Computed values

r²SCAN shifted to the HSE06 gap predicts that BaTiGe2O7 (C2) has a n∞ of 1.93, a high-frequency relative permittivity of 3.73, a refractive index n (λ = 589 nm) of 1.98, a static electronic birefringence of 0.045, a birefringence (λ = 589 nm) of 0.049 and an Abbe number of 30.
r²SCAN+U shifted to the HSE06 gap predicts that SrNi2V2O8 (I4_1cd) has a n∞ of 2.12, a high-frequency relative permittivity of 4.48, a refractive index n (λ = 589 nm) of 2.19, a static electronic birefringence of 0.034, a birefringence (λ = 589 nm) of 0.037 and an Abbe number of 23.
r²SCAN+rVV10 shifted to the HSE06 gap predicts that GdSbTe3 (R3m) has a n∞ of 4.04, a high-frequency relative permittivity of 16.3, a refractive index n (λ = 589 nm) of 4.53, a static electronic birefringence of 0.279, a birefringence (λ = 589 nm) of 0.037 and a photon energy at which the direct absorption coefficient reaches 1 μm⁻¹ of 1.11 eV.
r²SCAN shifted to the HSE06 gap predicts that NaMnPaS4 (Imma) has a n∞ of 2.39, a high-frequency relative permittivity of 5.71, a refractive index n (λ = 589 nm) of 2.65, a static electronic birefringence of 0.191, a birefringence (λ = 589 nm) of 0.262 and a photon energy at which the direct absorption coefficient reaches 1 μm⁻¹ of 2.32 eV.
r²SCAN+rVV10 shifted to the HSE06 gap gives ZnGeF4 (P-1) a n∞ of 1.67, a high-frequency relative permittivity of 2.77, a refractive index n (λ = 589 nm) of 1.69, a static electronic birefringence of 0.064, a birefringence (λ = 589 nm) of 0.073 and an Abbe number of 37.
r²SCAN shifted to the HSE06 gap with spin–orbit coupling predicts that Li2CdI4 (I-4) has a n∞ of 1.94, a high-frequency relative permittivity of 3.75, a refractive index n (λ = 589 nm) of 2.00, a static electronic birefringence of 0.008, a birefringence (λ = 589 nm) of 0.009 and an Abbe number of 19.
r²SCAN shifted to the HSE06 gap gives YBi(BO3)2 (R-3) a n∞ of 1.93, a high-frequency relative permittivity of 3.72, a refractive index n (λ = 589 nm) of 1.97, a static electronic birefringence of 0.070, a birefringence (λ = 589 nm) of 0.077 and an Abbe number of 33.
r²SCAN+U shifted to the HSE06 gap gives U(PO4)F (Pnma) a n∞ of 1.75, a high-frequency relative permittivity of 3.05, a refractive index n (λ = 589 nm) of 1.77, a static electronic birefringence of 0.041, a birefringence (λ = 589 nm) of 0.044 and an Abbe number of 38.